DFT results

## aqueous-phase association [ReO₃(OH)(H₂O)] + H₄SiO₄ ⇌ [ReO₃(H₃SiO₄)(H₂O)₂], ligand, in any protonation state: silicate
LC-ωPBE-D3(BJ)/SMD//B3LYP-D4 with no outer waters results
remark: not checked against measurements, and ωB97M-V/SMD's mean absolute error on binding constants is 8.1 log units
log10 of the equilibrium constant at 25 °C: -2.9

## gas-phase dissociative ionization e⁻ + Ti(NMe2)(OH) → Ti(NMe2) + OH⁺ + 2 e⁻
B2GP-PLYP-D3(BJ)//ωB97X-D3(BJ) results
remark: not checked against measurements; a ground state's spin is unsure
thermochemical threshold energy at 0 K: 18.24 eV

## SiF₃* dissociation to SiF₂* + F* at the (211) surface of rhodium
r²SCAN+rVV10//rev-vdW-DF2 results
remark: not checked against measurements; the slab's lower magnetic state isn't used
reaction energy (each species adsorbed separately): 0.31 eV

## pristine Ru(0001), reaction C3H8ClSi* + H2 → SiMe3Cl + H* at a full inhibitor layer of chlorotrimethylsilane (bound by SiMe3Cl → SiC3H8Cl* + ½ H2; 1.9 per nm²), 1.57 nm² surface unit cell
r²SCAN+rVV10 results
remark: this method missed its lab check on layers' densities and losses; a barrierless path may exist; a higher saddle may lie on the way; some of the layer's molecules broke further as it was packed; the reference surface relaxed to a lower form; the surface rearranged as it relaxed
transition-state energy (relative to the separated reactants): 0.37 eV

## copper (Fm-3m), N interstitial at the 60° 1/2⟨110⟩ dislocation, b = 1/2⟨110⟩, ξ ∥ ⟨110⟩, (111) glide plane, defect repeated periodically every 7.6 Å along the line
DFT (PBEsol) results
distance from N to its nearest atom (at the core): 1.9 Å
Löwdin charge of N (at the core): -1.28 e
distance of its best site from the core's centre: 3.3 Å
excess Voronoi volume of its best site in the clean core: 4.4 %

## dissociation of CH₃CHCH* into CH₂CHCH* and H* on Si-terminated hexagonal MoSi₂(10-11)
rev-vdW-DF2 results
remark: this method missed its lab check
activation barrier from the adsorbed reactant: 1.22 eV

## gaseous SiH3I, name: iodosilane
ωB97M-V//ωB97X-D3(BJ) results
vertical ionization energy: 9.71 eV
adiabatic ionization energy: 9.43 eV

## α-aluminum oxide, Ga–F complex (Ga_Al–F_O), q = -1
DFT (r2SCAN) results
Bader charge of O (one atom 3.0 Å from the defect's centre): -1.68 e
Bader charge of O (mean over 2 atoms 3.2 Å from the defect's centre): -1.67 e
Bader charge of O (one atom 3.3 Å from the defect's centre): -1.64 e
Bader charge of O (one atom 3.4 Å from the defect's centre): -1.68 e
Bader charge of Al (one atom 3.4 Å from the defect's centre): 2.53 e
Bader charge of Al (one atom 3.7 Å from the defect's centre): 2.52 e

## pair of neutral He and Ar atoms in vacuum, lowest state found, impact parameter b = 0, vs. E_cm
scalar-relativistic ωB97M-V results
remark: the same calculation in r2SCAN missed its lab check on noble gases' repulsion below 80 eV
distance of closest approach (at 1000 eV): 0.1906 Å
distance of closest approach (at 3000 eV): 0.0963 Å

## Si₃H₈* + Cl* -> SiH₃SiH₂SiH₂* + HCl* step on the Si-terminated tetragonal WSi₂(112) slab
rev-vdW-DF2 results
Si-H distance in the transition state (breaking bond): 1.81 Å
H-Cl distance in the transition state (forming bond): 1.72 Å
magnitude of the transition state's imaginary frequency (rigid slab): 791 cm-1
net Bader charge on the adsorbate in the transition state: -0.41 e
zero-point correction to the forward barrier: -0.11 eV

## gaseous FeH2(CO), name: carbonyldihydridoiron
binary-encounter-Bethe (BEB) theory on Hartree-Fock orbitals with an ωB97M-V threshold results
remark: not checked against measurements; Hartree-Fock's electronic state may differ from DFT's; a ground state's spin is unsure
peak total electron-impact ionization cross section: 6.68 Å²
electron energy at the peak of the ionization cross section: 80 eV

## pristine Mo(110), reaction AlEt3 → AlEt2* + Et* (AlEt3 = triethylaluminium) at a full inhibitor layer of butanethiol (bound by BuSH → C4H9S* + ½ H2; 5.9 per nm²), 1.54 nm² surface unit cell
optB88-vdW//r²SCAN+rVV10 results
remark: not checked against measurements; the inhibitors move aside, over an unknown barrier
reaction energy (from the separated reactants to the adsorbed products): 2.12 eV

## gas-phase dissociative electron attachment e⁻ + SeH(NHMe) → Se(NHMe)⁻ + H
r²SCAN-D4//ωB97X-D3(BJ) results
remark: not checked against measurements
thermochemical threshold energy at 0 K: 1.38 eV

## amorphous Ga₂O₃, O atom (neighbours Ga at 1.85 Å (which has 4 O), Ga at 1.97 Å (5 O), Ga at 1.99 Å (5 O); 1.47 Å from the defect) at an O vacancy (charge +1; the missing O was bonded to 3 Ga; nearest metals Ga at 1.7 Å, Ga at 2.1 Å, Ga at 2.4 Å, Ga at 3.2 Å and Ga at 3.4 Å)
DFT (r2SCAN) results
remark: not checked against measurements; a learned potential made the glass; this form is never the stable one in HSE06
isotropic ¹⁷O hyperfine coupling: -107 MHz
principal ¹⁷O hyperfine value (smallest in size): -94.0 MHz
principal ¹⁷O hyperfine value (middle in size): -95.0 MHz
principal ¹⁷O hyperfine value (largest in size): -133 MHz

## reaction AlH3(N(CH3)3)* → AlH2(N(CH3)3)* + H* on Al/Sc-terminated Al3Sc(111) precovered with 10.3 Sc per nm², 1.16 nm² surface supercell
r²SCAN+rVV10//rev-vdW-DF2 results
remark: the same calculation in rev-vdW-DF2 missed its lab check on clean surfaces' barriers; the saddle has no imaginary mode on a rigid slab; may include the slab's own magnetism
energy of the transition state relative to the gas-phase reactant: -2.83 eV

## N adsorbed on clean Ni(100), coverage 4.2 nm⁻², reaction N(g) → N(surface), surface unit cell of 0.96 nm²
r²SCAN+rVV10 results
remark: this method missed its lab check; its electronic state is in doubt
mean reaction energy (from zero up to this coverage): -5.98 eV